Calculated properties

| formula | case | theory | remark | energy barrier for the surface reaction from the adsorbed initial state [eV] |
|---|---|---|---|---|
| reaction Mo((CH3)3CN)* → Mo(CH3C(CH2)(CH3)N)* + H* on Si-terminated tetragonal MoSi2(112) | - | RPBE//rev-vdW-DF2 | the barrier may be too low, as DFT didn't follow the whole path | 1.16 |
| transfer of an acetylacetonate ligand from Ru(acac)(CO)* to the Ru(0001) surface, leaving Ru(CO)* | acac: acetylacetonate | rev-vdW-DF2 | this method missed its lab check; DFT didn't follow the whole path | 0.80 |